Formula & Symmetry & Functional & Result \\
\hline
half-Heusler TiIrAs & F$\bar{4}$3m & r2SCAN & largest Pockels coefficient 1.55 pm/V; largest n3r 108 pm/V; largest n3r over the permittivity along the field 4.48 pm/V; refractive index 4.114 \\
HfTiS$_{4}$ & P2/m & r²SCAN and r²SCAN+rVV10 & static dielectric constant 160.0 \\